Calculated properties

## UPt2In in I4/mmm, +3% biaxial strain in the (001) plane
PBEsol+SOC results
average DOS within approximately ±0.4 eV of the Fermi level: 1.559 states/eV per atom
largest local magnetic moment (spin contribution): 0.677 Bohr magnetons
magnitude of the largest atomic orbital magnetic moment: 0.761 Bohr magnetons

## Sc₂Hf₅ZrN₈ in I4/mmm, no. 139, (110) biaxial strain, ε∥ = -3%, ε⊥ = 0
PBEsol results
average DOS within approximately ±0.4 eV of the Fermi level: 0.267 states/eV per atom
strain energy: 50.56 meV/atom
mean in-plane stress (negative in compression): -25.71 GPa

## Y₄RuNi₃ in I4/mmm, no. 139, ordered, space group I4/mmm, 42% unlike pairs
WC results
average DOS within approximately ±0.4 eV of the Fermi level: 0.639 states/eV per atom

## AlGa3Sn4Se4 in Pm
LDA results
average DOS within approximately ±0.4 eV of the Fermi level: 0.227 states/eV per atom

## Fe₂NiPdTe₈ in C2/m, no. 12, constrained to the Fe₂PdPtTe₈ lattice
GAM results
average DOS within approximately ±0.4 eV of the Fermi level: 0.783 states/eV per atom
spin polarisation near the Fermi level: -38.43 %
largest local magnetic moment (spin contribution): 1.672 Bohr magnetons

## AgAuIn4 in Pmma
r2SCAN+SOC results
average DOS within approximately ±0.4 eV of the Fermi level: 0.322 states/eV per atom

## Fe5Ni6Ga in C2/m
HSE06 results
average DOS within approximately ±0.4 eV of the Fermi level: 0.252 states/eV per atom
spin polarisation near the Fermi level: -16.60 %
largest local magnetic moment (spin contribution): 3.366 Bohr magnetons

## BaSrNi2Rh4In8 in P2/m
HSE06 results
average DOS within approximately ±0.4 eV of the Fermi level: 0.413 states/eV per atom

## W2IrRh3Al2 in Amm2
r2SCAN results
average DOS within approximately ±0.4 eV of the Fermi level: 0.321 states/eV per atom
energy difference ΔE with respect to the I4mm ordered configuration: 1.728 meV/atom

## CoMn in P3̄m1, no. 164
HSE06 results
average DOS within approximately ±0.4 eV of the Fermi level: 0.220 states/eV per atom
spin polarisation near the Fermi level: -1.81 %
largest local magnetic moment (spin contribution): 3.974 Bohr magnetons

## AgInS in Ima2, on the lattice of AgAuS
r2SCAN+D3(BJ) results
average DOS within approximately ±0.4 eV of the Fermi level: 0.325 states/eV per atom

## TaSn₃Te₈ in P3̄m1, no. 164
OFR2 results
average DOS within approximately ±0.4 eV of the Fermi level: 0.508 states/eV per atom